Computed values

Q: What does RPBE//rev-vdW-DF2 give for the surface step Al(CH<sub>3</sub>)<sub>2</sub>Cl* + CuI* → Al(CH<sub>3</sub>)<sub>2</sub>ClI* + Cu* on the Al/Cu-terminated (001) surface of η2-CuAl, indexed with b < c < a (remark: this method puts whole depositions too far uphill)?
A: The ΔE<sub>rxn</sub> (species adsorbed separately) is 0.56 eV.

Task: estimate the r²SCAN+rVV10//rev-vdW-DF2 result for SiClI<sub>3</sub>* dissociation into SiI<sub>3</sub>* and Cl* on the Si-terminated C49-TiSi<sub>2</sub>(021) surface (a < c < b) (remark: not checked against measurements; the surface itself rearranges; an adsorbate has partly split).
Answer: ΔE<sub>rxn</sub> (species adsorbed separately) -1.69 eV

Task: estimate the RPBE//rev-vdW-DF2 result for the reaction CoCp2* → Co(Cp)* + (Cp)* on Co/Si-terminated CoSi(100) (remark: this method puts whole depositions too far uphill).
Answer: ΔE<sub>rxn</sub> (species adsorbed separately) -1.21 eV

Task: estimate the HSE06-D3(BJ)//r²SCAN+rVV10 with a CCSD(T) cluster correction result for the reaction O-InMe2* + H → O-InMe* + CH4 (ligand's removal by a hydrogen atom; following O-H* + InMe3 → O-InMe2* + CH4; the grafted In is bonded to one O and one OH of the surface) on α-cristobalite SiO2(101) with 4.9 single silanols per nm² (1.63 nm² cell) (remark: not checked against measurements).
Answer: E<sub>rxn</sub> (non-interacting reactants to non-interacting products) -1.77 eV, pre-desorption reaction energy E<sub>rxn</sub> (vs. separated reactants) -1.94 eV and E<sub>des</sub> of the gas-phase product 0.17 eV